{"compound": "ZnO (hexagonal, P63mc) with 6.25% P occupancy on the Zn site (2.6×10²¹ cm⁻³)", "system": "neutral dopants in periodic images, cell of undoped host at r2SCAN, C_s, no SOC", "method": "LAK on r2SCAN geometries", "remark": "the same calculation in HSE06 missed its lab check", "optical effective mass of the electrons [m_e]": 0.664, "unscreened plasma energy [eV]": 2.34}